Calculated properties

low-density amorphous InGaZnO$_{4}$ (4.75 g/cm³), O atom (bonded to 2 In and 1 Zn; 3.71 Å from the defect) at interstitial H (charge -1; as a hydroxyl; nearest metals Ga at 2.3 Å, In at 2.6 Å, Zn at 3.0 Å, Ga at 3.1 Å and In at 3.1 Å) / HSE06 on r2SCAN geometries (remark: such values missed their lab check; a learned potential made the glass; metals trap two of the electrons, and in HSE06 such forms are almost never as stable as charge +1; the sign means little, as η is near 1) / ¹⁷O QCC (C_Q): -5.78 MHz